Relaxed structures from a DFT study of these cases:
- bis(ethylbenzene)molybdenum adsorbed on amorphous SiO2 with 4.1 Si-CH3 per nm²
- the reaction Mo(PhEt)2 → Mo(PhEt)* + PhEt (Mo(PhEt)2 = bis(ethylbenzene)molybdenum) on amorphous SiO2 with 4.1 Si-CH3 per nm²

They can include metastable forms and reference structures, such as a clean host or a free molecule. Learned potentials proposed many of the starting structures, and made any amorphous part.

A slab (C22H44MoO54Si29), relaxed in r2SCAN+rVV10 with the first 34 atoms held:
150
Lattice="12.0481 0 0 -0.1842 12.0409 0 0 0 35" pbc="T T F"
H 6.495 8.504 6
H 1.397 2.37 6.221
H 5.891 4.253 6.189
H 11.44 11.547 6.236
O 0.269 11.59 6.618
O 0.771 2.226 6.933
O 8.161 3.645 7.092
H 10.634 4.226 7.212
Si 6.606 3.958 7.436
Si 6.571 8.685 7.449
Si 0.771 0.764 7.654
O 7.192 10.182 7.744
H 2.94 4.14 7.884
Si 9.444 3.98 8.027
O 5.941 2.668 8.148
O 7.549 7.546 8.092
O 5.076 8.57 8.086
O 2.237 0.405 8.21
O 6.488 5.182 8.481
O 9.145 0.083 8.704
O 11.695 0.874 8.784
O 9.067 5.368 8.81
O 3.884 10.753 8.875
O 9.703 2.679 8.951
Si 7.654 6.183 8.968
Si 7.948 10.878 9
Si 3.326 0.06 9.346
Si 10.2 1.178 9.301
Si 4.285 9.267 9.312
O 8.806 9.659 9.647
O 2.968 8.441 9.835
O 6.863 11.426 10.101
O 5.329 9.28 10.562
O 2.308 11.819 10.685
Si 2.996 4.305 9.336
O 2.984 5.899 9.481
O 4.468 1.165 9.659
Si 5.356 2.518 9.666
O 4.367 3.746 9.985
O 1.78 3.627 10.173
O 7.328 6.459 10.523
Si 2.847 7.031 10.596
O 6.516 2.619 10.812
O 10.336 1.088 10.902
Si 9.224 9.489 11.204
O 1.42 6.816 11.344
O 10.698 10.061 11.451
O 11.715 3.267 11.593
O 4.147 7.027 11.581
Si 1.286 3.338 11.692
O 9.047 7.977 11.714
Si 7.102 11.458 11.71
O 9.018 3.142 11.825
Si 10.441 2.333 11.938
Si 4.984 8.394 11.915
Si 7.573 2.405 12.025
Si 7.71 7.088 11.957
Si 2.033 0.32 12.134
O 7.931 0.838 12.065
O 8.197 10.354 12.089
O 1.987 1.955 12.218
O 0.342 11.868 12.366
O 6.427 7.954 12.512
O 1.664 4.596 12.684
O 5.879 11.233 12.742
Si 1.174 6.155 12.813
Si 11.458 10.623 12.759
O 3.976 9.246 12.85
O 8.076 5.978 13.05
O 0.342 9.374 13.194
O 2.803 11.661 13.249
O 10.726 1.772 13.413
O 7.042 2.716 13.532
O 11.728 6.193 13.459
O 1.957 7.209 13.797
Si 3.393 10.304 13.934
O 10.418 11.204 13.883
H 10.395 4.311 14.214
H 8.911 3.449 14.31
Si 1.168 8.557 14.322
Si 6.008 11.184 14.402
Si 10.312 0.666 14.523
Si 8.562 5.848 14.61
H 8.326 10.337 14.569
H 7.12 9.067 14.658
C 9.463 4.246 14.775
O 6.214 0.659 14.947
O 8.751 0.988 14.87
Si 7.333 1.818 14.901
O 2.276 9.584 14.869
O 4.583 10.643 14.948
Si 11.316 6.66 15.01
O 9.722 6.966 14.975
C 7.354 10.082 14.983
H 6.256 5.472 15.317
O 0.06 8.052 15.377
H 6.717 7.153 15.555
C 7.064 6.123 15.659
H 9.699 3.978 15.803
H 0.317 0.602 15.868
C 11.316 0.845 16.048
H 11.907 4.413 15.953
H 7.431 10.092 16.072
C 11.928 5.452 16.273
H 11.263 1.867 16.429
C 7.06 2.799 16.432
H 6.066 3.25 16.377
H 10.159 9.768 16.403
H 0.914 5.716 16.504
H 7.778 3.585 16.638
H 7.235 5.931 16.718
H 10.937 0.178 16.828
H 8.455 8.089 17.083
H 11.358 5.545 17.201
H 7.055 2.11 17.278
H 7.254 11.895 17.323
C 10.138 9.409 17.425
H 5.807 9.772 17.469
C 9.176 8.443 17.809
H 4.516 11.873 17.875
H 3.484 10.45 18.005
H 9.012 5.375 18.144
H 11.826 10.606 18.08
H 9.313 1.123 18.378
C 11.082 9.874 18.368
C 7.502 11.722 18.364
C 5.568 10.078 18.49
C 4.326 10.972 18.462
H 7.24 6.993 18.94
C 8.749 0.405 18.964
C 9.14 7.934 19.133
H 5.36 9.164 19.052
C 6.749 10.775 19.108
C 8.744 5.46 19.201
Mo 8.977 10.217 19.221
H 8.028 4.669 19.434
C 8.169 6.847 19.499
H 4.043 11.278 19.472
C 11.047 9.391 19.698
H 9.651 5.282 19.783
C 10.083 8.422 20.075
C 9.081 0.178 20.32
H 11.756 9.764 20.428
C 7.099 10.556 20.465
H 7.916 6.922 20.56
H 9.905 0.714 20.776
H 6.551 9.815 21.038
H 10.057 8.053 21.095
C 8.168 11.265 21.07
H 8.431 11.07 22.103

A slab (C22H44MoO54Si29), relaxed in r2SCAN+rVV10 with the first 34 atoms held:
150
Lattice="12.0481 0 0 -0.1842 12.0409 0 0 0 35" pbc="T T F"
H 6.495 8.504 6
H 1.397 2.37 6.221
H 5.891 4.253 6.189
H 11.44 11.547 6.236
O 0.269 11.59 6.618
O 0.771 2.226 6.933
O 8.161 3.645 7.092
H 10.634 4.226 7.212
Si 6.606 3.958 7.436
Si 6.571 8.685 7.449
Si 0.771 0.764 7.654
O 7.192 10.182 7.744
H 2.94 4.14 7.884
Si 9.444 3.98 8.027
O 5.941 2.668 8.148
O 7.549 7.546 8.092
O 5.076 8.57 8.086
O 2.237 0.405 8.21
O 6.488 5.182 8.481
O 9.145 0.083 8.704
O 11.695 0.874 8.784
O 9.067 5.368 8.81
O 3.884 10.753 8.875
O 9.703 2.679 8.951
Si 7.654 6.183 8.968
Si 7.948 10.878 9
Si 3.326 0.06 9.346
Si 10.2 1.178 9.301
Si 4.285 9.267 9.312
O 8.806 9.659 9.647
O 2.968 8.441 9.835
O 6.863 11.426 10.101
O 5.329 9.28 10.562
O 2.308 11.819 10.685
Si 2.996 4.304 9.335
O 2.987 5.899 9.475
O 4.468 1.165 9.659
Si 5.355 2.519 9.666
O 4.365 3.746 9.985
O 1.779 3.628 10.171
O 7.335 6.451 10.528
Si 2.848 7.029 10.591
O 6.513 2.622 10.811
O 10.335 1.089 10.901
Si 9.219 9.49 11.207
O 1.419 6.813 11.334
O 10.692 10.061 11.455
O 11.709 3.273 11.583
O 4.147 7.025 11.578
Si 1.28 3.338 11.688
O 9.047 7.976 11.714
Si 7.101 11.46 11.711
O 9.014 3.145 11.821
Si 10.438 2.337 11.934
Si 4.987 8.389 11.91
Si 7.57 2.407 12.023
Si 7.712 7.086 11.963
Si 2.025 0.319 12.131
O 7.93 0.841 12.057
O 8.189 10.35 12.095
O 1.976 1.954 12.216
O 0.34 11.857 12.364
O 6.427 7.952 12.51
O 1.657 4.594 12.682
O 5.879 11.244 12.748
Si 1.171 6.154 12.803
O 3.983 9.247 12.844
Si 11.449 10.62 12.767
O 8.075 5.996 13.076
O 0.32 9.364 13.21
O 2.798 11.662 13.244
O 10.731 1.78 13.408
O 11.723 6.205 13.443
O 7.035 2.719 13.529
O 1.956 7.203 13.788
Si 3.391 10.304 13.919
O 10.415 11.212 13.885
H 10.389 4.319 14.173
H 8.905 3.461 14.287
Si 1.164 8.546 14.322
Si 5.997 11.199 14.409
Si 10.312 0.675 14.519
Si 8.574 5.855 14.632
H 7.129 9.087 14.604
H 8.32 10.369 14.73
O 8.742 0.979 14.839
C 9.47 4.247 14.756
Si 7.336 1.821 14.895
O 2.281 9.57 14.85
O 4.564 10.662 14.945
O 6.203 0.674 14.954
Si 11.334 6.642 15.008
O 9.744 6.96 15.009
C 7.314 10.078 15.02
H 2.617 1.69 15.41
O 0.079 8.03 15.4
H 6.295 5.474 15.47
H 6.756 7.171 15.591
H 3.785 2.977 15.68
C 7.115 6.148 15.726
H 9.73 3.956 15.771
H -0.048 4.377 15.824
H 0.32 0.752 15.854
C 11.301 0.882 16.046
H 7.259 10.008 16.108
C 3.034 2.353 16.171
C -0.082 5.39 16.22
C 7.121 2.789 16.442
H 11.156 1.876 16.475
H 2.233 3.002 16.531
H 6.08 3.113 16.513
H 0.934 5.68 16.498
H 7.758 3.656 16.56
H 2.589 11.111 16.603
H 11.024 0.147 16.804
H 7.354 6.019 16.783
H 4.425 0.891 16.913
H 11.37 5.38 17.136
C 3.643 1.54 17.318
H 7.304 2.111 17.278
C 2.05 11.491 17.46
H 0.733 9.766 17.593
H 5.313 10.238 17.615
H 7.257 11.733 17.702
C 2.607 0.701 18.011
H 4.114 2.209 18.045
C 1.003 10.72 18.03
H 6.077 0.53 18.449
C 6.568 11.719 18.55
C 5.787 10.415 18.586
H 6.484 9.581 18.741
H 3.888 8.507 18.825
C 1.933 1.162 19.172
C 0.32 11.205 19.172
H 7.161 11.86 19.456
H 2.222 2.109 19.616
C 3.814 9.237 19.625
C 4.716 10.337 19.646
H 11.578 10.616 19.623
Mo 2.548 11.112 19.639
C 0.885 0.399 19.751
H 0.381 0.758 20.64
H 2.143 8.246 20.594
C 2.828 9.085 20.632
H 5.422 0.118 20.704
C 4.583 11.297 20.679
C 2.707 10.052 21.655
C 3.577 11.169 21.672
H 1.933 9.953 22.408
H 3.481 11.922 22.445

A slab (C22H44MoO54Si29), relaxed in r2SCAN+rVV10 with the first 34 atoms held:
150
Lattice="12.0481 0 0 -0.1842 12.0409 0 0 0 35" pbc="T T F"
H 6.495 8.504 6
H 1.397 2.37 6.221
H 5.891 4.253 6.189
H 11.44 11.547 6.236
O 0.269 11.59 6.618
O 0.771 2.226 6.933
O 8.161 3.645 7.092
H 10.634 4.226 7.212
Si 6.606 3.958 7.436
Si 6.571 8.685 7.449
Si 0.771 0.764 7.654
O 7.192 10.182 7.744
H 2.94 4.14 7.884
Si 9.444 3.98 8.027
O 5.941 2.668 8.148
O 7.549 7.546 8.092
O 5.076 8.57 8.086
O 2.237 0.405 8.21
O 6.488 5.182 8.481
O 9.145 0.083 8.704
O 11.695 0.874 8.784
O 9.067 5.368 8.81
O 3.884 10.753 8.875
O 9.703 2.679 8.951
Si 7.654 6.183 8.968
Si 7.948 10.878 9
Si 3.326 0.06 9.346
Si 10.2 1.178 9.301
Si 4.285 9.267 9.312
O 8.806 9.659 9.647
O 2.968 8.441 9.835
O 6.863 11.426 10.101
O 5.329 9.28 10.562
O 2.308 11.819 10.685
Si 2.996 4.306 9.335
O 2.989 5.9 9.479
O 4.469 1.165 9.659
Si 5.356 2.519 9.667
O 4.365 3.744 9.985
O 1.778 3.632 10.173
O 7.328 6.46 10.524
Si 2.85 7.03 10.595
O 6.512 2.624 10.816
O 10.333 1.085 10.901
Si 9.226 9.488 11.202
O 1.423 6.815 11.34
O 10.704 10.053 11.436
O 11.71 3.268 11.587
O 4.151 7.027 11.58
Si 1.281 3.341 11.69
O 9.049 7.976 11.713
Si 7.105 11.454 11.712
O 9.017 3.139 11.824
Si 10.44 2.33 11.935
Si 4.987 8.394 11.915
Si 7.57 2.406 12.027
Si 7.712 7.087 11.959
Si 2.029 0.323 12.131
O 7.923 0.839 12.063
O 8.204 10.355 12.093
O 1.98 1.957 12.215
O 0.341 11.863 12.359
O 6.43 7.956 12.515
O 1.654 4.596 12.685
Si 11.462 10.613 12.746
Si 1.168 6.158 12.809
O 5.889 11.222 12.751
O 3.977 9.244 12.852
O 8.082 5.978 13.049
O 0.346 9.365 13.181
O 2.801 11.665 13.244
O 10.734 1.766 13.408
O 11.718 6.209 13.441
O 7.05 2.717 13.539
O 1.952 7.205 13.798
Si 3.386 10.307 13.926
O 10.419 11.189 13.865
H 10.409 4.312 14.172
H 8.934 3.435 14.288
Si 1.16 8.552 14.32
Si 5.999 11.19 14.412
Si 10.319 0.648 14.505
Si 8.571 5.831 14.608
C 9.486 4.235 14.747
H 8.312 10.31 14.663
O 8.755 0.957 14.843
H 7.081 9.064 14.795
O 6.209 0.669 14.946
Si 7.35 1.805 14.896
O 2.267 9.587 14.859
O 4.567 10.654 14.947
Si 11.317 6.651 15.004
O 9.72 6.953 14.996
C 7.322 10.094 15.058
H 6.292 5.374 15.347
O 0.044 8.056 15.374
H 6.673 7.083 15.511
C 7.071 6.075 15.655
H 0.349 0.704 15.794
H 9.744 3.963 15.769
H -0.01 4.41 15.817
C 11.336 0.82 16.025
H 3.957 7.208 15.978
H 7.351 10.174 16.148
C 11.948 5.414 16.228
H 11.194 1.797 16.488
C 7.151 2.751 16.461
H 6.104 3.045 16.566
H 7.767 3.634 16.575
H 0.889 5.739 16.559
H 7.248 5.942 16.722
H 11.07 0.054 16.757
H 4.419 4.917 16.879
C 3.486 6.879 16.897
H 11.314 5.366 17.116
H 2.444 8.753 17.222
H 7.379 2.067 17.283
C 3.747 5.583 17.407
H 5.183 10.142 17.403
C 2.619 7.753 17.6
H 6.808 8.248 17.795
H 11.547 8.204 17.983
H 6.303 0.256 18.22
C 5.2 10.35 18.476
H 7.276 10.996 18.538
C 3.135 5.164 18.614
C 6.29 8.076 18.734
H 4.217 10.763 18.723
C 1.997 7.345 18.812
C 6.285 11.381 18.79
H 3.336 4.176 19.011
H 7.158 6.106 19.042
Mo 4.253 7.111 19.029
C 11.638 8.028 19.057
C 5.396 9.064 19.225
C 2.26 6.04 19.305
H 11.325 7.002 19.259
H 1.32 9.292 19.338
C 6.485 6.859 19.436
C 1.031 8.253 19.52
H 10.949 8.698 19.574
H 6.291 11.635 19.852
H 1.799 5.721 20.234
C 4.72 8.816 20.45
C 5.793 6.619 20.648
H 1.106 8.086 20.599
H 4.022 9.556 20.828
H 5.932 5.685 21.18
C 4.914 7.604 21.158
H 4.374 7.424 22.08

A slab (C22H44MoO54Si29), relaxed in r2SCAN+rVV10 with the first 34 atoms held:
150
Lattice="12.0481 0 0 -0.1842 12.0409 0 0 0 35" pbc="T T F"
H 6.495 8.504 6
H 1.397 2.37 6.221
H 5.891 4.253 6.189
H 11.44 11.547 6.236
O 0.269 11.59 6.618
O 0.771 2.226 6.933
O 8.161 3.645 7.092
H 10.634 4.226 7.212
Si 6.606 3.958 7.436
Si 6.571 8.685 7.449
Si 0.771 0.764 7.654
O 7.192 10.182 7.744
H 2.94 4.14 7.884
Si 9.444 3.98 8.027
O 5.941 2.668 8.148
O 7.549 7.546 8.092
O 5.076 8.57 8.086
O 2.237 0.405 8.21
O 6.488 5.182 8.481
O 9.145 0.083 8.704
O 11.695 0.874 8.784
O 9.067 5.368 8.81
O 3.884 10.753 8.875
O 9.703 2.679 8.951
Si 7.654 6.183 8.968
Si 7.948 10.878 9
Si 3.326 0.06 9.346
Si 10.2 1.178 9.301
Si 4.285 9.267 9.312
O 8.806 9.659 9.647
O 2.968 8.441 9.835
O 6.863 11.426 10.101
O 5.329 9.28 10.562
O 2.308 11.819 10.685
Si 2.996 4.306 9.335
O 2.989 5.9 9.48
O 4.469 1.165 9.659
Si 5.356 2.518 9.667
O 4.364 3.744 9.985
O 1.777 3.633 10.172
O 7.331 6.456 10.527
Si 2.852 7.031 10.595
O 6.511 2.624 10.817
O 10.333 1.085 10.901
Si 9.224 9.484 11.203
O 1.425 6.819 11.341
O 10.704 10.045 11.433
O 11.707 3.271 11.585
O 4.151 7.028 11.581
Si 1.278 3.342 11.689
O 9.046 7.974 11.716
Si 7.106 11.455 11.711
O 9.016 3.14 11.821
Si 10.439 2.331 11.933
Si 4.987 8.396 11.916
Si 7.57 2.408 12.029
Si 7.71 7.084 11.964
Si 2.022 0.322 12.128
O 7.922 0.84 12.065
O 8.205 10.355 12.093
O 1.973 1.956 12.213
O 0.335 11.859 12.352
O 6.428 7.956 12.515
O 1.652 4.597 12.684
Si 11.457 10.609 12.744
O 5.886 11.22 12.744
Si 1.171 6.16 12.808
O 3.974 9.247 12.851
O 8.079 5.982 13.063
O 0.338 9.362 13.188
O 2.788 11.665 13.244
O 10.734 1.764 13.405
O 11.719 6.216 13.437
O 7.056 2.723 13.541
O 1.953 7.204 13.804
Si 3.38 10.31 13.925
O 10.411 11.186 13.859
H 10.421 4.301 14.167
H 8.948 3.424 14.294
Si 1.161 8.554 14.323
Si 5.993 11.193 14.405
Si 10.316 0.645 14.5
Si 8.579 5.82 14.618
C 9.5 4.227 14.746
H 8.302 10.313 14.713
O 8.755 0.958 14.845
H 7.069 9.063 14.781
O 6.206 0.673 14.932
Si 7.35 1.807 14.898
O 2.266 9.587 14.862
O 4.558 10.672 14.939
Si 11.326 6.651 15
O 9.731 6.942 15.008
C 7.3 10.09 15.068
H 6.305 5.38 15.425
O 0.057 8.05 15.387
H 6.727 7.079 15.565
C 7.109 6.066 15.699
H 0.354 0.694 15.781
H 9.76 3.959 15.769
H -0.065 4.39 15.854
C 11.34 0.799 16.017
C -0.058 5.417 16.212
H 4.792 8.404 16.219
H 7.281 10.153 16.16
H 0.978 5.693 16.424
H 11.193 1.764 16.507
C 7.138 2.735 16.47
H 6.124 3.137 16.516
H 11.081 0.015 16.731
H 7.836 3.543 16.656
H 7.323 5.939 16.761
H 2.535 7.632 16.938
H 2.425 11.253 17.098
H 11.449 5.455 17.161
C 4.633 8.092 17.244
H 7.231 2.006 17.279
H 4.821 11.875 17.358
C 3.35 7.653 17.655
H 6.675 8.485 17.878
H 0.46 10.163 18.01
C 2.891 11.201 18.077
C 5.692 8.149 18.185
C 4.257 11.548 18.223
H 1.947 4.83 18.495
H 0.991 7.168 18.732
H 0.223 0.47 18.892
C 3.097 7.293 19.003
Mo 3.967 9.407 18.97
C 0.669 10.437 19.049
C 2.131 10.751 19.19
H 10.782 11.398 19.332
C 1.747 6.786 19.425
C 1.698 5.257 19.468
C 5.459 7.778 19.531
C 4.882 11.437 19.488
C 11.842 11.62 19.473
H 5.934 11.675 19.597
H 0.425 9.564 19.662
H 0.705 4.901 19.752
C 4.166 7.362 19.938
H 2.417 4.868 20.191
H 6.262 7.835 20.257
H 1.502 7.187 20.414
C 2.77 10.652 20.453
H -0.048 11.859 20.526
C 4.14 10.983 20.605
H 3.986 7.095 20.974
H 2.204 10.294 21.308
H 4.618 10.883 21.572

A slab (C22H44MoO54Si29), relaxed in r2SCAN+rVV10 with the first 34 atoms held:
150
Lattice="12.0481 0 0 -0.1842 12.0409 0 0 0 35" pbc="T T F"
H 6.495 8.504 6
H 1.397 2.37 6.221
H 5.891 4.253 6.189
H 11.44 11.547 6.236
O 0.269 11.59 6.618
O 0.771 2.226 6.933
O 8.161 3.645 7.092
H 10.634 4.226 7.212
Si 6.606 3.958 7.436
Si 6.571 8.685 7.449
Si 0.771 0.764 7.654
O 7.192 10.182 7.744
H 2.94 4.14 7.884
Si 9.444 3.98 8.027
O 5.941 2.668 8.148
O 7.549 7.546 8.092
O 5.076 8.57 8.086
O 2.237 0.405 8.21
O 6.488 5.182 8.481
O 9.145 0.083 8.704
O 11.695 0.874 8.784
O 9.067 5.368 8.81
O 3.884 10.753 8.875
O 9.703 2.679 8.951
Si 7.654 6.183 8.968
Si 7.948 10.878 9
Si 3.326 0.06 9.346
Si 10.2 1.178 9.301
Si 4.285 9.267 9.312
O 8.806 9.659 9.647
O 2.968 8.441 9.835
O 6.863 11.426 10.101
O 5.329 9.28 10.562
O 2.308 11.819 10.685
Si 2.997 4.305 9.336
O 2.987 5.899 9.482
O 4.468 1.165 9.659
Si 5.356 2.518 9.666
O 4.367 3.745 9.986
O 1.779 3.628 10.171
O 7.327 6.461 10.523
Si 2.848 7.031 10.597
O 6.515 2.618 10.813
O 10.335 1.089 10.901
Si 9.223 9.49 11.205
O 1.42 6.814 11.342
O 10.696 10.064 11.451
O 11.714 3.268 11.591
O 4.147 7.028 11.585
Si 1.286 3.339 11.69
O 9.048 7.977 11.712
Si 7.102 11.458 11.71
O 9.016 3.144 11.819
Si 10.439 2.336 11.934
Si 4.985 8.395 11.916
Si 7.573 2.405 12.025
Si 7.71 7.089 11.956
Si 2.031 0.321 12.133
O 7.93 0.838 12.068
O 8.196 10.353 12.091
O 1.986 1.956 12.216
O 0.339 11.871 12.364
O 6.428 7.955 12.513
O 1.665 4.595 12.683
O 5.878 11.231 12.739
Si 1.173 6.154 12.812
Si 11.456 10.626 12.76
O 3.977 9.247 12.85
O 8.079 5.977 13.045
O 0.339 9.377 13.194
O 2.799 11.662 13.247
O 10.72 1.778 13.411
O 7.049 2.72 13.533
O 11.729 6.186 13.461
O 1.958 7.21 13.791
Si 3.391 10.306 13.933
O 10.417 11.209 13.884
H 10.391 4.309 14.231
H 8.904 3.452 14.318
Si 1.168 8.557 14.318
Si 6.003 11.189 14.4
Si 10.315 0.672 14.524
Si 8.557 5.852 14.608
H 8.321 10.344 14.596
H 7.114 9.076 14.715
C 9.454 4.249 14.786
O 6.211 0.667 14.936
O 8.756 0.994 14.885
Si 7.334 1.82 14.902
O 2.273 9.585 14.866
O 4.577 10.653 14.947
Si 11.314 6.659 15.009
O 9.719 6.969 14.97
C 7.346 10.101 15.009
H 6.243 5.491 15.284
O 0.061 8.049 15.373
H 6.71 7.167 15.534
C 7.05 6.134 15.642
H 0.355 0.67 15.803
H 9.681 3.985 15.817
C 11.351 0.86 16.029
H 11.886 4.417 15.98
H 7.407 10.149 16.099
H 6.073 3.296 16.34
C 11.915 5.46 16.285
H 10.215 9.783 16.314
H 11.267 1.871 16.434
C 7.04 2.797 16.433
H 0.903 5.719 16.514
H 7.786 3.543 16.687
H 7.202 5.939 16.704
H 11.035 0.16 16.807
H 8.431 8.209 17.031
H 11.345 5.572 17.211
H 6.962 2.095 17.265
C 10.203 9.413 17.332
H 9.006 0.935 17.738
C 9.195 8.508 17.739
H 4.941 10.306 17.733
H 6.792 11.549 17.683
H 6.096 8.977 17.827
H -0.056 10.485 17.943
H 8.926 5.413 18.169
C 11.209 9.801 18.249
C 5.29 9.486 18.362
H 4.458 8.788 18.468
C 8.728 0.368 18.618
C 7.391 11.586 18.586
H 7.214 7.139 18.889
C 9.158 7.997 19.061
C 8.644 5.548 19.217
Mo 9.178 10.286 19.178
H 7.885 4.804 19.463
C 8.134 6.972 19.457
C 11.194 9.29 19.568
C 5.766 9.964 19.728
C 7.008 10.818 19.719
C 9.522 0.437 19.786
H 10.416 1.05 19.803
H 9.53 5.347 19.822
C 10.17 8.401 19.973
H 4.959 10.531 20.211
H -0.093 9.597 20.276
H 5.956 9.103 20.375
H 7.88 7.098 20.514
C 7.813 10.903 20.886
C 8.97 11.721 20.925
H 10.151 8.024 20.99
H 7.544 10.315 21.757
H 9.577 11.759 21.822

A slab (C22H44MoO54Si29), relaxed in r2SCAN+rVV10 with the first 34 atoms held:
150
Lattice="12.0481 0 0 -0.1842 12.0409 0 0 0 35" pbc="T T F"
H 6.495 8.504 6
H 1.397 2.37 6.221
H 5.891 4.253 6.189
H 11.44 11.547 6.236
O 0.269 11.59 6.618
O 0.771 2.226 6.933
O 8.161 3.645 7.092
H 10.634 4.226 7.212
Si 6.606 3.958 7.436
Si 6.571 8.685 7.449
Si 0.771 0.764 7.654
O 7.192 10.182 7.744
H 2.94 4.14 7.884
Si 9.444 3.98 8.027
O 5.941 2.668 8.148
O 7.549 7.546 8.092
O 5.076 8.57 8.086
O 2.237 0.405 8.21
O 6.488 5.182 8.481
O 9.145 0.083 8.704
O 11.695 0.874 8.784
O 9.067 5.368 8.81
O 3.884 10.753 8.875
O 9.703 2.679 8.951
Si 7.654 6.183 8.968
Si 7.948 10.878 9
Si 3.326 0.06 9.346
Si 10.2 1.178 9.301
Si 4.285 9.267 9.312
O 8.806 9.659 9.647
O 2.968 8.441 9.835
O 6.863 11.426 10.101
O 5.329 9.28 10.562
O 2.308 11.819 10.685
Si 2.991 4.304 9.335
O 2.978 5.898 9.476
O 4.467 1.166 9.659
Si 5.353 2.52 9.665
O 4.363 3.747 9.984
O 1.776 3.623 10.172
O 7.338 6.453 10.53
Si 2.848 7.029 10.592
O 6.51 2.627 10.81
O 10.33 1.088 10.901
Si 9.224 9.491 11.206
O 1.421 6.817 11.34
O 10.697 10.059 11.461
O 11.708 3.268 11.587
O 4.151 7.021 11.573
Si 1.279 3.335 11.69
O 9.047 7.979 11.716
Si 7.102 11.46 11.709
O 9.01 3.146 11.819
Si 10.433 2.335 11.933
Si 4.986 8.388 11.909
Si 7.564 2.412 12.024
Si 7.712 7.088 11.966
Si 2.028 0.316 12.134
O 7.917 0.845 12.063
O 8.199 10.36 12.091
O 1.976 1.951 12.218
O 0.343 11.854 12.371
O 6.427 7.956 12.511
O 1.657 4.592 12.681
O 5.877 11.225 12.737
Si 1.171 6.153 12.806
O 3.971 9.239 12.837
Si 11.45 10.619 12.776
O 8.074 6.001 13.082
O 0.316 9.362 13.225
O 2.801 11.657 13.247
O 10.717 1.777 13.408
O 11.724 6.203 13.448
O 7.03 2.729 13.529
O 1.957 7.199 13.794
Si 3.392 10.296 13.919
O 10.417 11.214 13.895
H 10.383 4.307 14.182
H 8.894 3.455 14.299
Si 1.165 8.54 14.332
Si 5.999 11.195 14.396
Si 10.294 0.676 14.521
Si 8.573 5.852 14.638
H 8.319 10.334 14.594
O 8.72 0.97 14.833
C 9.462 4.242 14.763
H 7.097 9.083 14.755
O 6.177 0.677 14.922
Si 7.317 1.816 14.889
O 2.282 9.567 14.856
O 4.576 10.639 14.937
Si 11.337 6.634 15.015
O 9.746 6.952 15.019
C 7.344 10.113 15.017
O 0.082 8.022 15.411
H 6.293 5.471 15.471
H 2.521 1.4 15.601
H 6.763 7.161 15.632
H 3.898 2.48 15.737
C 7.118 6.134 15.74
H 9.72 3.957 15.781
H -0.061 4.362 15.828
H 0.285 0.812 15.878
C 11.263 0.926 16.053
H 7.404 10.184 16.105
C -0.075 5.377 16.219
C 3.114 1.981 16.311
H 11.094 1.933 16.443
C 7.09 2.758 16.452
H 6.095 3.206 16.461
H 0.951 5.654 16.474
H 1.911 11.081 16.575
H 2.464 2.743 16.748
H 7.817 3.535 16.659
H 10.989 0.217 16.835
H 7.359 5.977 16.793
H 4.357 0.335 16.906
H 11.398 5.38 17.148
H 7.12 2.03 17.267
H 5.343 10.332 17.321
C 3.71 1.073 17.388
H 3.781 8.459 17.642
C 1.684 11.394 17.586
H 0.051 9.979 17.811
H 7.232 11.719 18.028
H 4.341 1.661 18.062
C 2.65 0.37 18.192
H 6.478 9.33 18.199
C 5.765 10.159 18.315
C 0.628 10.762 18.291
C 3.704 8.76 18.683
C 6.512 11.398 18.785
H 6.004 0.181 18.967
H 1.947 7.549 19.07
C 4.643 9.694 19.205
C 2.366 0.733 19.536
C 2.664 8.245 19.491
Mo 2.517 10.508 19.494
C 0.343 11.152 19.625
H 7.069 11.212 19.704
H 2.965 1.498 20.018
C 1.309 0.113 20.248
H 11.596 10.663 20.175
C 4.507 10.104 20.557
C 2.53 8.677 20.833
H 5.199 10.825 20.974
H 1.106 0.399 21.273
H 1.719 8.304 21.446
C 3.456 9.608 21.366
H 3.359 9.943 22.392
